DFT results

1. Ti3Pd5 (P4/mmm): DFT-r2SCAN electrons per atom (filled shells, Ti 3d) 2.7, band centre from the Fermi level (filled shells, Ti 3d) -2.26 eV, electrons per atom (filled shells, Pd 4d) 9.2, band centre from the Fermi level (filled shells, Pd 4d) -3.55 eV
2. SrMg9Ir2 (I41/amd): DFT-r2SCAN electrons per atom (filled shells, Ir 5d) 8.8, band centre from the Fermi level (filled shells, Ir 5d) -2.23 eV
3. Ti4Nb2C3Sb3 (C2/c): DFT-r2SCAN electrons per atom (filled shells, Ti 3d) 2.9, band centre from the Fermi level (filled shells, Ti 3d) -2.52 eV, electrons per atom (filled shells, Nb 4d) 4.2, band centre from the Fermi level (filled shells, Nb 4d) -3.14 eV, electrons per atom (filled shells, C 2p) 3.3, band centre from the Fermi level (filled shells, C 2p) -3.81 eV
4. Ba8SrSb6 (R-3): r2SCAN+rVV10 electrons per atom (filled shells, Ba 5p) 6.0, band centre from the valence band top (filled shells, Ba 5p) -13.84 eV, electrons per atom (filled shells, Sb 5s) 1.8, band centre from the valence band top (filled shells, Sb 5s) -8.10 eV, electrons per atom (filled shells, Sb 5p) 5.0, band centre from the valence band top (filled shells, Sb 5p) -1.32 eV
5. In2MoO6 (P42/mnm): DFT-r2SCAN electrons per atom (filled shells, O 2p) 4.8, band centre from the valence band top (filled shells, O 2p) -2.43 eV
6. CaNiC2 (Amm2): DFT-r2SCAN electrons per atom (filled shells, Ni 3d) 8.8, band centre from the Fermi level (filled shells, Ni 3d) -2.10 eV, electrons per atom (filled shells, C 2p) 3.5, band centre from the Fermi level (filled shells, C 2p) -4.95 eV
7. BaBiS2F (P4/nmm): r2SCAN+rVV10 electrons per atom (filled shells, S 3p) 4.9, band centre from the valence band top (filled shells, S 3p) -1.56 eV, electrons per atom (filled shells, F 2p) 5.8, band centre from the valence band top (filled shells, F 2p) -3.67 eV
8. Sc6P2Se3S (C2/m): DFT-r2SCAN electrons per atom (filled shells, Sc 3d) 1.9, band centre from the Fermi level (filled shells, Sc 3d) -3.35 eV, electrons per atom (filled shells, P 3p) 4.1, band centre from the Fermi level (filled shells, P 3p) -3.71 eV, electrons per atom (filled shells, Se 4p) 4.8, band centre from the Fermi level (filled shells, Se 4p) -4.74 eV
9. Cu3Ag (I4/mmm): DFT-r2SCAN electrons per atom (filled shells, Cu 3d) 9.8, band centre from the Fermi level (filled shells, Cu 3d) -2.77 eV, electrons per atom (filled shells, Ag 4d) 9.8, band centre from the Fermi level (filled shells, Ag 4d) -5.44 eV
10. MgGa2Se2S2 (R-3m): r2SCAN+rVV10 electrons per atom (filled shells, Ga 4s) 1.0, band centre from the valence band top (filled shells, Ga 4s) -7.32 eV, electrons per atom (filled shells, Ga 4p) 1.7, electrons per atom (filled shells, Se 4p) 4.4, band centre from the valence band top (filled shells, Se 4p) -2.76 eV, electrons per atom (filled shells, S 3p) 5.1
11. Y6RuAg5 (Cmmm): DFT-r2SCAN electrons per atom (filled shells, Y 4d) 2.1, band centre from the Fermi level (filled shells, Y 4d) -1.89 eV, electrons per atom (filled shells, Ru 4d) 7.5, band centre from the Fermi level (filled shells, Ru 4d) -1.73 eV, electrons per atom (filled shells, Ag 4d) 9.7, band centre from the Fermi level (filled shells, Ag 4d) -5.25 eV
12. Rb4U3PuTe8 (R-3m): r2SCAN+rVV10 electrons per atom (filled shells, Rb 4p) 6.0, band centre from the Fermi level (filled shells, Rb 4p) -12.30 eV, electrons per atom (filled shells, U 6d) 2.0, electrons per atom (filled shells, U 5f) 3.2, band centre from the Fermi level (filled shells, U 5f) -0.56 eV, electrons per atom (filled shells, Pu 6d) 2.0
13. Ba2Pd6SnSi (C2/m): DFT-r2SCAN electrons per atom (filled shells, Sn 5p) 3.1, band centre from the Fermi level (filled shells, Sn 5p) -2.77 eV, electrons per atom (filled shells, Si 3p) 2.9, band centre from the Fermi level (filled shells, Si 3p) -3.44 eV
14. Sc5SbSe5 (C2/m): DFT-r2SCAN electrons per atom (filled shells, Sc 3d) 1.8, band centre from the Fermi level (filled shells, Sc 3d) -3.43 eV, electrons per atom (filled shells, Sb 5s) 1.5, band centre from the Fermi level (filled shells, Sb 5s) -10.35 eV, electrons per atom (filled shells, Sb 5p) 4.0, band centre from the Fermi level (filled shells, Sb 5p) -3.26 eV
15. LaCu3Ga2 (Cmmm): DFT-r2SCAN electrons per atom (filled shells, La 5d) 2.4, band centre from the Fermi level (filled shells, La 5d) -2.42 eV, electrons per atom (filled shells, La 4f) 0.2, band centre from the Fermi level (filled shells, La 4f) -1.96 eV, electrons per atom (filled shells, Cu 3d) 9.7, band centre from the Fermi level (filled shells, Cu 3d) -3.21 eV
16. Ba2P2O7 (Pnma): DFT-r2SCAN electrons per atom (filled shells, Ba 5p) 5.9, band centre from the valence band top (filled shells, Ba 5p) -9.99 eV, electrons per atom (filled shells, P 3p) 1.1, band centre from the valence band top (filled shells, P 3p) -4.83 eV, electrons per atom (filled shells, O 2p) 5.1, band centre from the valence band top (filled shells, O 2p) -2.37 eV
17. Sc2Co2Si (C2/c): DFT-r2SCAN electrons per atom (filled shells, Sc 3d) 1.9, band centre from the Fermi level (filled shells, Sc 3d) -2.05 eV, electrons per atom (filled shells, Co 3d) 8.0, band centre from the Fermi level (filled shells, Co 3d) -1.94 eV, electrons per atom (filled shells, Si 3p) 3.3, band centre from the Fermi level (filled shells, Si 3p) -3.50 eV
18. Rh2TaIn (Pmmm): DFT-r2SCAN electrons per atom (filled shells, In 5p) 2.2, band centre from the Fermi level (filled shells, In 5p) -4.06 eV
19. Ba2SnTeS5 (Cmc21): r2SCAN+rVV10 electrons per atom (filled shells, Ba 5p) 6.0, band centre from the Fermi level (filled shells, Ba 5p) -13.16 eV, electrons per atom (filled shells, Sn 5s) 1.4, band centre from the Fermi level (filled shells, Sn 5s) -7.87 eV, electrons per atom (filled shells, Sn 5p) 2.0, electrons per atom (filled shells, Te 5s) 1.9
20. Fe4Ni2GeSi (P-4m2): DFT-r2SCAN electrons per atom (filled shells, Ge 4p) 3.4, band centre from the Fermi level (filled shells, Ge 4p) -4.93 eV, electrons per atom (filled shells, Si 3p) 3.3, band centre from the Fermi level (filled shells, Si 3p) -4.94 eV
21. La4Bi2Sb (I-42d): r2SCAN+rVV10 electrons per atom (filled shells, Bi 6p) 3.6, band centre from the Fermi level (filled shells, Bi 6p) -2.48 eV, electrons per atom (filled shells, Sb 5s) 1.5, band centre from the Fermi level (filled shells, Sb 5s) -9.35 eV, electrons per atom (filled shells, Sb 5p) 3.6, band centre from the Fermi level (filled shells, Sb 5p) -2.62 eV
22. LaAlGe2 (Cmcm): DFT-r2SCAN electrons per atom (filled shells, Ge 4s) 1.4, band centre from the Fermi level (filled shells, Ge 4s) -8.66 eV, electrons per atom (filled shells, Ge 4p) 2.8, band centre from the Fermi level (filled shells, Ge 4p) -3.20 eV
23. TiVMoMn (F-43m): DFT-r2SCAN electrons per atom (filled shells, Mn 3d) 5.7, band centre from the Fermi level (filled shells, Mn 3d) -2.38 eV
24. Pb(IO3)2 (Pbcn): r2SCAN+rVV10 electrons per atom (filled shells, O 2p) 4.9, band centre from the valence band top (filled shells, O 2p) -2.50 eV